1. tetragonal Zn2PdRh2NiMg2 [P-4m2, tetragonal]: r2SCAN meta-GGA resistivity × MFP, worst axis 14.4 ×10⁻¹⁶ Ω m²
2. hexagonal AlRu3Y2 [P63/mmc, hexagonal]: r2SCAN meta-GGA resistivity × MFP, worst axis 19.8 ×10⁻¹⁶ Ω m², current spin polarisation P -10 %
3. orthorhombic Au2Cu2Si [Fmm2, orthorhombic]: r2SCAN meta-GGA resistivity × MFP, worst axis 34.9 ×10⁻¹⁶ Ω m²
4. Sc4Ru2Cu [R-3m]: r2SCAN meta-GGA resistivity × MFP, worst axis 18.9 ×10⁻¹⁶ Ω m²
5. monoclinic Zn4Cu [Cm, monoclinic]: r2SCAN meta-GGA resistivity × MFP, worst axis 14.3 ×10⁻¹⁶ Ω m²
6. tetragonal Ir2TaTi3 [P4/mmm, tetragonal]: r2SCAN meta-GGA resistivity × MFP, worst axis 38.5 ×10⁻¹⁶ Ω m²
7. monoclinic AuIrLa2 [P21/m, monoclinic]: r2SCAN meta-GGA resistivity × MFP, worst axis 20.9 ×10⁻¹⁶ Ω m²
8. hexagonal PdCa2Si3 [P6/mmm, hexagonal]: r2SCAN meta-GGA resistivity × MFP, worst axis 39.4 ×10⁻¹⁶ Ω m²